Calculations on (tert-butyl)phosphine adsorbed on clean p(2×2)-reconstructed Si0.5Ge0.5(100) surface with asymmetric dimers (surface cell area 1.22 nm²) with transition-state theory on rev-vdW-DF2//r2SCAN+rVV10 (remark: not checked against measurements; one random arrangement of the alloy) yield an Arrhenius E_des for intact molecular desorption at 250 °C of 1.40 eV, a 150 °C rate constant for desorption as the intact molecule, as log10(k/s⁻¹) of 0.6, a 250 °C rate constant for desorption as the intact molecule, as log10(k/s⁻¹) of 3.9, a 350 °C rate constant for desorption as the intact molecule, as log10(k/s⁻¹) of 6.0 and a 450 °C rate constant for desorption as the intact molecule, as log10(k/s⁻¹) of 7.5.

With transition-state theory on optB88-vdW//r2SCAN+rVV10, we obtain for (1-ethyl-1,4-cyclohexadiene)(ethylbenzene)ruthenium adsorbed on a full inhibitor layer of (dimethylamino)trimethylsilane (bound by SiMe3(NMe2) → SiC5H14N* + ½ H2; 1.9 per nm²), less one molecule per cell, on clean Ru(0001) surface (surface cell area 1.57 nm²) (remark: not checked against measurements; with estimated vibrations) an Arrhenius E_des for intact molecular desorption at 250 °C of 1.28 eV, a 150 °C rate constant for desorption as the intact molecule, as log10(k/s⁻¹) of 1.9, a 250 °C rate constant for desorption as the intact molecule, as log10(k/s⁻¹) of 4.8 and a 350 °C rate constant for desorption as the intact molecule, as log10(k/s⁻¹) of 6.8.

Calculations on (cyclopentadienyl)tris(dimethylamido)hafnium adsorbed on a full inhibitor layer of 3-hexyne (bound by hexyne + H* → C6H11*; 2.5 per nm²) on amorphous HfO2 with 6.7 OH/nm² (surface cell area 1.19 nm²) with transition-state theory on HSE06-D3(BJ)//r2SCAN+rVV10 (remark: not checked against measurements; one patch of a glass that a learned potential made; with estimated vibrations) yield an Arrhenius E_des for intact molecular desorption at 250 °C of 0.69 eV, a 150 °C rate constant for desorption as the intact molecule, as log10(k/s⁻¹) of 10.9 and a 250 °C rate constant for desorption as the intact molecule, as log10(k/s⁻¹) of 12.5.

With transition-state theory on r2SCAN+rVV10, we obtain for H2O adsorbed on a full inhibitor layer of aniline (bound by aniline → C6H6N* + ½ H2; 2.0 per nm²) on clean Co(0001) surface (surface cell area 1.47 nm²) (remark: this method missed its lab check on layers' densities and losses; includes a rearrangement of the surface) an Arrhenius E_des for intact molecular desorption at 250 °C of 0.70 eV, a log10 of the pre-exponential factor for molecular desorption in s⁻¹ at 250 °C of 15.5, a 150 °C rate constant for desorption as the intact molecule, as log10(k/s⁻¹) of 7.1, a 250 °C rate constant for desorption as the intact molecule, as log10(k/s⁻¹) of 8.7, a 350 °C rate constant for desorption as the intact molecule, as log10(k/s⁻¹) of 9.8 and a 450 °C rate constant for desorption as the intact molecule, as log10(k/s⁻¹) of 10.5.

Calculations on MoOCl4 adsorbed on a full inhibitor layer of acetylacetone (enol) (bound by Hacac → C5H7O2* + ½ H2; 3.3 per nm²), less one molecule per cell, on clean Mo(110) surface (surface cell area 1.54 nm²) with transition-state theory on r2SCAN+rVV10 (remark: not checked against measurements; with estimated vibrations) yield an Arrhenius E_des for intact molecular desorption at 400 °C of 4.25 eV, a log10 of the pre-exponential factor for molecular desorption in s⁻¹ at 400 °C of 17.6, a 250 °C rate constant for desorption as the intact molecule, as log10(k/s⁻¹) of -23.4, a 400 °C rate constant for desorption as the intact molecule, as log10(k/s⁻¹) of -14.3 and a 550 °C rate constant for desorption as the intact molecule, as log10(k/s⁻¹) of -8.5.

Calculations on bis(ethylcyclopentadienyl)ruthenium adsorbed on a full inhibitor layer of (dimethylamino)trimethylsilane (bound by SiMe3(NMe2) + H* → SiC3H9* + C2H7N; 2.8 per nm²), less one molecule per cell, on amorphous SiO2 with 4.1 OH/nm² (surface cell area 1.45 nm²) with transition-state theory on HSE06-D3(BJ)//r2SCAN+rVV10 (remark: not checked against measurements; one patch of a glass that a learned potential made; the slab has a lower form; with estimated vibrations) yield an Arrhenius E_des for intact molecular desorption at 250 °C of 0.73 eV, a 150 °C rate constant for desorption as the intact molecule, as log10(k/s⁻¹) of 9.5, a 250 °C rate constant for desorption as the intact molecule, as log10(k/s⁻¹) of 11.2 and a 350 °C rate constant for desorption as the intact molecule, as log10(k/s⁻¹) of 12.3.

Calculations on H2 adsorbed on a full inhibitor layer of trichloro(propyl)silane (bound by Si(nPr)Cl3 + H* → SiC3H7Cl2* + HCl; 2.7 per nm²) on amorphous Al2O3 with 7.2 OH/nm² (surface cell area 1.11 nm²) with transition-state theory on optB88-vdW//r2SCAN+rVV10 (remark: r2SCAN+rVV10 missed its lab check on layers' densities and losses; one patch of a glass that a learned potential made; the slab has a lower form) yield an Arrhenius E_des for intact molecular desorption at 250 °C of 0.08 eV, a 150 °C rate constant for desorption as the intact molecule, as log10(k/s⁻¹) of 11.8, a 250 °C rate constant for desorption as the intact molecule, as log10(k/s⁻¹) of 12.0, a 350 °C rate constant for desorption as the intact molecule, as log10(k/s⁻¹) of 12.1 and a 450 °C rate constant for desorption as the intact molecule, as log10(k/s⁻¹) of 12.1.

Calculations on 3-hexyne adsorbed on O-terminated TiN(111) with 1 ML O on the sites of the next N layer and H on 1/3 of the O atoms (surface cell area 0.93 nm²) with transition-state theory on r2SCAN+rVV10 (remark: not checked against measurements) yield an Arrhenius E_des for intact molecular desorption at 250 °C of 0.76 eV, a log10 of the pre-exponential factor for molecular desorption in s⁻¹ at 250 °C of 17.3, a 150 °C rate constant for desorption as the intact molecule, as log10(k/s⁻¹) of 8.2, a 250 °C rate constant for desorption as the intact molecule, as log10(k/s⁻¹) of 9.9, a 350 °C rate constant for desorption as the intact molecule, as log10(k/s⁻¹) of 11.1 and a 450 °C rate constant for desorption as the intact molecule, as log10(k/s⁻¹) of 11.9.

Calculations on HfCl4 adsorbed on a full inhibitor layer of trimethoxy(propyl)silane (bound by Si(nPr)(OMe)3 + H* → SiC5H13O2* + CH4O; 2.0 per nm²) on amorphous TiO2 with 4.1 OH per nm² (1.46 nm² cell) with transition-state theory on HSE06-D3(BJ)//r2SCAN+rVV10 (remark: not checked against measurements; it binds more strongly between the inhibitors; one patch of a glass that a learned potential made; with estimated vibrations) yield an Arrhenius E_des for intact molecular desorption at 250 °C of 1.41 eV, a 150 °C rate constant for desorption as the intact molecule, as log10(k/s⁻¹) of 1.7, a 250 °C rate constant for desorption as the intact molecule, as log10(k/s⁻¹) of 4.9 and a 350 °C rate constant for desorption as the intact molecule, as log10(k/s⁻¹) of 7.1.

With transition-state theory on r2SCAN+rVV10, we obtain for butanethiol adsorbed on F/NH-terminated amorphous Si3N4 (4.3 F nm⁻², 4.3 NH nm⁻²) (surface cell area 1.16 nm²) (remark: not checked against measurements; one patch of a glass that a learned potential made; the slab has a lower form) an Arrhenius E_des for intact molecular desorption at 250 °C of 0.58 eV, a log10 of the pre-exponential factor for molecular desorption in s⁻¹ at 250 °C of 16.7, a 150 °C rate constant for desorption as the intact molecule, as log10(k/s⁻¹) of 9.8, a 250 °C rate constant for desorption as the intact molecule, as log10(k/s⁻¹) of 11.1, a 350 °C rate constant for desorption as the intact molecule, as log10(k/s⁻¹) of 12.0 and a 450 °C rate constant for desorption as the intact molecule, as log10(k/s⁻¹) of 12.6.

Calculations on HfI4 adsorbed on a full inhibitor layer of (dimethylamino)trimethylsilane (bound by SiMe3(NMe2) → SiC5H14N* + ½ H2; 2.0 per nm²), less one molecule per cell, on clean W(110) surface (surface cell area 1.48 nm²) with transition-state theory on optB88-vdW//r2SCAN+rVV10 (remark: not checked against measurements; with estimated vibrations) yield an Arrhenius E_des for intact molecular desorption at 250 °C of 4.08 eV, a 150 °C rate constant for desorption as the intact molecule, as log10(k/s⁻¹) of -29.8, a 250 °C rate constant for desorption as the intact molecule, as log10(k/s⁻¹) of -20.5 and a 350 °C rate constant for desorption as the intact molecule, as log10(k/s⁻¹) of -14.2.

With transition-state theory on HSE06-D3(BJ)//r2SCAN+rVV10, we obtain for HfCl4 adsorbed on a full inhibitor layer of (dimethylamino)trimethylsilane (bound by SiMe3(NMe2) + H* → SiC3H9* + C2H7N; 2.5 per nm²), less one molecule per cell, on amorphous Si2N2O substrate exposing 1.7 NH2, 3.4 OH and 3.4 NH sites per square nanometer (surface cell area 1.18 nm²) (remark: not checked against measurements; one patch of a glass that a learned potential made; the slab has a lower form; with estimated vibrations) an Arrhenius E_des for intact molecular desorption at 250 °C of 1.20 eV, a 150 °C rate constant for desorption as the intact molecule, as log10(k/s⁻¹) of 4.1, a 250 °C rate constant for desorption as the intact molecule, as log10(k/s⁻¹) of 6.9 and a 350 °C rate constant for desorption as the intact molecule, as log10(k/s⁻¹) of 8.7.